| compound | space group | functional | result |
|---|---|---|---|
| Pt2Sn3 | P63/mmc | r2SCAN | worst-axis resistivity scaling figure of merit ρ0 × λ 28.3 ×10⁻¹⁶ Ω m² |
| EuSi2 | I41/amd | r2SCAN | worst-axis resistivity scaling figure of merit ρ0 × λ 35.7 ×10⁻¹⁶ Ω m² |
| rhombohedral La6BiO12 | R-3 | r2SCAN | worst-axis resistivity scaling figure of merit ρ0 × λ 235 ×10⁻¹⁶ Ω m²; degree of spin polarization of the current -100 % |
| Mg3Zn3Ga8 | Immm | r2SCAN | worst-axis resistivity scaling figure of merit ρ0 × λ 13.9 ×10⁻¹⁶ Ω m² |